formula	space group	system	method	remark	result
tetragonal ZrTi2GeO8	I-4	at the lattice parameters of Hf2ZrGeO8	HSE06 hybrid DFT	without LO-TO splitting	maximum zone-center phonon frequency (no LO-TO splitting) 726 cm⁻¹
tetragonal La2GeMoO8	I-4	(001) biaxial strain, ε = +0.8%	r²SCAN+SOC	-	V/N 13.8 Å³ per atom
CsKNb2O6	R3m	-	r2SCAN meta-GGA	-	V/N 14.1 Å³ per atom
TaNi5	P-62m	-3% uniaxial strain along [0001]	OFR2	-	calculated E_gap 0.00 eV
tetragonal CdPb4SSe4	I-4m2	-	DFT (PBEsol)	without LO-TO splitting	maximum zone-center phonon frequency (no LO-TO splitting) 220 cm⁻¹
trigonal LiIrTe2	P-3m1	shear strain of +6.75% between the [11-20] and [1-100] directions	PET-OMAD-S (machine-learned potential)	-	strain energy Es 12.53 meV atom⁻¹; shearing stress (τ) 2.766 GPa
zinc blende mercury selenide	F-43m	+2% biaxial strain in (110), no Poisson relaxation	SCAN	-	strain energy Es 7.853 meV atom⁻¹; half-trace of the in-plane stress tensor (compression negative) 2.140 GPa
cubic Hf4BN3	Pm-3m	-	mBEEF	-	electronic density of states near the Fermi level (within about 0.2 eV) 0.264 states/eV per atom